First-principles data

DFT (r2SCAN) gives a Σ5(210) grain boundary in Rh with B in hole 1 an energy of segregation per defect of -1.13 eV, an interfacial energy of the grain boundary of 0.356 J m-2, an excess free volume of 0.542 Å and a specific resistance γ_R of 0.3778 fΩ m².
DFT (r2SCAN) gives a (21-30) grain boundary in Ru with S in hole 1 and C for its roomy atom an energy of segregation per defect of -1.00 eV, an interfacial energy of the grain boundary of 0.817 J m-2, an excess free volume of 1.01 Å and a specific resistance γ_R of 1.029 fΩ m².
DFT (r2SCAN) gives a Σ5(310) molybdenum grain boundary with carbon occupying interstitial position 2 an energy of segregation per defect of -2.49 eV, an interfacial energy of the grain boundary of -0.703 J m-2 and an excess free volume of 0.431 Å.
PET-MAD (a learned potential) predicts that a Σ9(221) boundary in copper with its spacious and crowded atomic sites both left vacant has an energy of segregation per defect of -1.16 eV and an excess free volume of 0.334 Å.
r2SCAN (VASP, on a learned potential's structure, coarse mesh) gives a (20-21) boundary between ruthenium grains with interstitial oxygen impurities in cavities 1 and 2 an energy of segregation per defect of -1.45 eV and an interfacial energy of the grain boundary of -0.941 J m-2.
PET-MAD (a learned potential) predicts that a (11-23) grain boundary in Ru with S in hole 1 has an energy of segregation per defect of -1.28 eV, an interfacial energy of the grain boundary of 0.883 J m-2 and an excess free volume of 0.636 Å.
PET-MAD (a learned potential) predicts that a Σ9(114) grain boundary in Mo with O in hole 1 and C in hole 2 and O for its tight atom has an energy of segregation per defect of -2.23 eV, an interfacial energy of the grain boundary of -3.24 J m-2 and an excess free volume of 1.17 Å.
PET-MAD (a learned potential) predicts that the O-doped Mo Σ5(100) twist GB (interstitial site 1) has an energy of segregation per defect of -1.58 eV, an interfacial energy of the grain boundary of 1.59 J m-2 and an excess free volume of 0.225 Å.
r2SCAN (our DFT code, relaxing) predicts that the Cu Σ9(221) GB with two C interstitials (sites 2 and 3) and one substitutional C atom (large-volume site) has an energy of segregation per defect of -1.09 eV, an interfacial energy of the grain boundary of -1.84 J m-2 and an excess free volume of 1.12 Å.
LDA (Quantum ESPRESSO, on a learned potential's structure) predicts that a (11-22) grain boundary in Ru with C in hole 2 and C in hole 3 has an energy of segregation per defect of -1.01 eV and an interfacial energy of the grain boundary of -0.502 J m-2.
DFT (r2SCAN) gives a Σ13(510) W grain boundary with P at interstitial site 1 an energy of segregation per defect of -3.33 eV and an excess free volume of 0.541 Å.
PET-MAD (a learned potential) predicts that a Σ5(310) GB in Cu with S substituted at the compressed site has an energy of segregation per defect of -0.837 eV and an excess free volume of 0.926 Å.